1. hydroxylated α-Al2O3(0001), with 15.3 bridging OH per nm², band of the bend of OH bonded to two Al (mixed with the rock of CH3 bonded to Si; the lower in wavenumber of 2 such; 2 modes per cell) at the reacting site before the step O-H* + O-SiMe2(NMe2)* → (O)2SiMe2* + HNMe2 (earlier: SiMe2(NMe2)2 binds at O-H and loses NMe2 as HNMe2), 1.4 nm² cell: PBEsol (remark: such values missed their lab check in r2SCAN+rVV10) intensity-weighted band centre (harmonic) 814 1/cm
2. wurtzite BeO in P63mc, vacancy of O, net spin 1 μB at charge -3 and 0 μB at charge -4, in a metastable form at charge -3: HSE06 (remark: one charge is never the lowest (negative U); the same atoms are lower as another defect; an unsure charge correction; the carrier changes its orbital on the way; one vibration describes it poorly; such barriers missed their lab check, and real ones can be far lower) classical barrier for electron capture at charge state -3 (configuration-coordinate diagram) 0.10 eV, Marcus barrier for electron capture in charge state -3 0.09 eV